DFT results

HISS gives the (100) facet of CoGe2 in C2/m (d_slab = 14.4 Å) (remark: doubtful: it includes the strain energy of another functional's geometry) a specific surface energy of 1.23 J m-2.

DFT-PBEsol predicts that Fr(Rb)⁰ in FrRb2Br3 in P-3m1 (supercell size: 24 atoms, reference: pure elements) has a ΔEf of 0.16 eV.

rev-vdW-DF2 predicts that the (110) facet of CdZnS2 in Pmn2_1 (d_slab = 10.2 Å) has an ionisation energy of 5.95 eV.

HSEsol gives Mg4Sn3 in Immm a calculated Eg of 0.00 eV.

DFT (LDA) predicts that Pb(Cr) (next to 2 Br and 4 Te) in a sheet of Cr2Te2BrI (1/12 substitution) has a DOS within ~0.4 eV of EF of 0.372 states/eV per atom, a DOS spin polarization near EF of 67.02 %, a M_tot per cell of 32.6 μ_B and a maximum local spin moment of 3.407 μ_B.

DFT-r2SCAN gives Ag2CdSnS3Se in Cm a calculated largest spacing between adjacent energy levels near the Fermi level of 0.506 eV and a calculated gap between the highest occupied and lowest unoccupied levels of 0.506 eV.

DFT-PBEsol predicts that Nb2TiC3 in C2/m (remark: without LO-TO splitting) has a top zone-centre optical mode of 704 cm⁻¹.

DFT-r2SCAN gives K2MnI5 in I4mm a maximum local spin moment of 4.117 μ_B.

DFT-HSE06 predicts that In2Al8As5Sb5 in P1 has a calculated largest spacing between adjacent energy levels near the Fermi level of 1.032 eV and a calculated gap between the highest occupied and lowest unoccupied levels of 1.032 eV.

MACE-MPA-0 (machine-learned potential) predicts that the (10-10) facet of MoCr2 in P6_3/mmc (d_slab = 4.1 Å) has a specific surface energy of 2.53 J m-2.

DFT-PBEsol gives LaAgOSe in P4/nmm a softest optical mode frequency at q = 0 (negative if unstable) of 46.62 cm⁻¹.

DFT-r2SCAN predicts that Ba2FeWO6 in Fm-3m (remark: doubtful: the run may have ended in a false, metastable or unconverged electronic or spin state) has a DOS within ~0.4 eV of EF of 0.252 states/eV per atom and a DOS spin polarization near EF of -99.76 %.

DFT-r2SCAN gives the (10-10) facet of Sc2Zr3N4 in P-3m1 (d_slab = 5.6 Å) a specific surface energy of 2.59 J m-2.

r2SCAN+rVV10+SOC predicts that Pt3GaO8 in R-3m has a DOS within ~0.4 eV of EF of 0.553 states/eV per atom.

DFT-r2SCAN gives the (10-10) facet of LaIrAl in P-62m (d_slab = 18.3 Å) a specific surface energy of 1.14 J m-2.

DFT-r2SCAN gives Zn4Hg4SeSTe6 in Cm a ΔE_mix vs. P3m1 Zn2Hg2SeTe3 and P3m1 Zn2Hg2STe3 of -0.312 meV per atom.